DFT results

PBE gives tetragonal SrY2Si2 in P4mm, #99 (+2% uniaxial strain along [001]) a mean transverse strain of -0.678 %.
PBEsol gives rhombohedral ordered In0.8Al0.2P in R3m, #160 (+1% uniaxial strain along [0001]) a mean transverse strain of -0.228 %.
PBE gives cristobalite-type BAsO4 (+1% uniaxial strain along [110]) a mean transverse strain of -0.187 %.
PBE+D3(BJ) predicts that rhombohedral ordered W0.5Mo0.5S2 in R3m, #160 (-0.75% uniaxial strain along [1-100]) has a mean transverse strain of 0.161 %.
PBE gives GaAlN2 in P3m1 (+2.4% uniaxial strain along [1-100]) a mean transverse strain of -0.542 %.
PBEsol predicts that CoAgCu2 in Pmm2 (-1.6% uniaxial strain along [001]) (remark: doubtful) has a mean transverse strain of 0.538 %.
PBEsol predicts that trigonal ordered Mg0.25Cd0.375Zn0.375O in P3m1, #156 (-1.2% uniaxial strain along [0001]) has a mean transverse strain of 0.483 %.
PBEsol predicts that rhombohedral CoNiSi4 in R-3m, #166 (-1.5% uniaxial strain along [0001]) has a mean transverse strain of 0.377 %.
PBEsol gives rhombohedral ordered In0.5GaAl0.5O3 in R3, #146 (+1.5% uniaxial strain along [1-100]) a mean transverse strain of -0.467 %.
r2SCAN gives Sc2InN3 in P-3m1 (-1% uniaxial strain along [0001]) a mean transverse strain of 0.192 %.
PBE gives tetragonal MnFe3Ni4 in I4/mmm, #139 (+1% uniaxial strain along [001]) a mean transverse strain of -0.571 %.
PBEsol gives trigonal WMo2 in P-3m1, #164 (+1.5% uniaxial strain along [0001]) a mean transverse strain of -0.452 %.